L12 Ir3Sc (211) was studied in DFT-r2SCAN, where its surface energy σ equals 2.52 J m⁻².
Within DFT-r2SCAN, tetragonal GaMg2AgS4 (I-42m) is found to have a high-frequency dielectric constant ε_∞ (r2SCAN) of 4.78.
Within the study of doping limits (r²SCAN, against HSE06's band edges), tetragonal ZnK2SiTe4 (I-42m) is found to have an n-type doping limit below the CBM of 0.65 eV, a p-type pinning level E_pin − E_VBM of 0.33 eV and a higher of the two doping limits, each measured into the gap from its band edge of 0.65 eV.
tetragonal CuY5Te4 (I4/m) was studied in r²SCAN+rVV10, where its volume per atom equals 28.0 A^3/atom.
Within DFT-r2SCAN, tetragonal La8Ge5Bi (I-4) is found to have a D_calc of 6.56 g/cm³, a decomposition energy (negative if stable) of 11 meV atom⁻¹, a cohesion energy of 4.79 eV per atom and a DOS at E_F of 0.62 per eV per atom.
orthorhombic SnZrO3 (Pbam) was studied in DFT-HSE06, where its calculated E_g^dir equals 3.20 eV, its D_calc equals 5.99 g/cm³ and its decomposition energy (negative if stable) equals 173 meV atom⁻¹.
Within DFT-r2SCAN, triclinic MoCu2O4 (P-1) is found to have a D_calc of 4.83 g/cm³, a decomposition energy (negative if stable) of 87 meV atom⁻¹ and a cohesion energy of 4.87 eV per atom.
Within DFT-r2SCAN, Ir16Si15P (Cm) is found to have an E_form of -0.72 eV per atom.
Within the study of a defect (r²SCAN, against HSE06's band edges), Pd in an interstitial position in tetragonal ordered Mg0.5Cd0.5SiP2 (I-4) is found to have an E_form (mid-gap Fermi level, growth conditions favoring the defect) of 1.67 eV and an interstitial E_f at E_F = E_g/2 (elemental chemical potential) of 0.81 eV.
tetragonal Ag2KAsO4 (I-42m) was studied in DFT-HSE06, where its calculated E_g equals 1.79 eV.
hexagonal Bi2Si3O9 (0001) (P63/m) was studied in DFT-r2SCAN, where its r2SCAN molecular adsorption energy of H2 equals -0.05 eV.
perovskite-type VCdO3 (010) was studied in DFT-r2SCAN, where its r2SCAN molecular adsorption energy of H2 equals -0.10 eV.
hexagonal NbTiB4 (0001) (P6/mmm) was studied in DFT-r2SCAN, where its r2SCAN molecular adsorption energy of NH3 equals -1.05 eV.
Within DFT-r2SCAN, hexagonal Pt3Ta (30-31) (P63/mmc) is found to have a vacuum work function of 5.22 eV.
Within r²SCAN+rVV10, Dy3InSe2 (Immm) is found to have a D_calc of 8.34 g/cm³, a decomposition energy (negative if stable) of 8 meV atom⁻¹ and a DOS at E_F of 0.20 per eV per atom.
cubic Fe13Ge3 (Pm-3m) was studied in DFT-r2SCAN, where its volume per atom equals 12.0 A^3/atom.